Simulation summary

| crystal | case | method | remark | isotropic ¹⁷O hyperfine coupling [MHz] | principal ¹⁷O hyperfine value (smallest in size) [MHz] | principal ¹⁷O hyperfine value (middle in size) [MHz] | principal ¹⁷O hyperfine value (largest in size) [MHz] |
|---|---|---|---|---|---|---|---|
| a-InGaZnO₄ at a low density of 4.75 g/cm³ | O atom (neighbours Zn at 1.90 Å (which has 4 O), In at 2.07 Å (5 O), In at 2.08 Å (4 O); 2.48 Å from the defect) at an O vacancy holding two H (charge +1; as two H on metals; the missing O was bonded to 2 In and 1 Ga; nearest metals Ga at 1.7 Å, In at 2.0 Å, In at 2.4 Å, Ga at 3.3 Å and Zn at 3.9 Å) | LAK on r²SCAN geometries | a learned potential made the glass; the structure isn't a minimum in HSE06; this form is never the stable one in HSE06 | -39.3 | -30.4 | -31.2 | -56.2 |